First-principles data

Within HSE06, ordered Ba<sub>0.25</sub>Sr<sub>0.75</sub>S [Cmmm, no. 65] is found to have a formation enthalpy of -2.32 eV atom⁻¹. FrMgI<sub>3</sub> [P6<sub>3</sub>/mmc, no. 194] was studied in r2SCAN, where its formation enthalpy equals -1.61 eV atom⁻¹.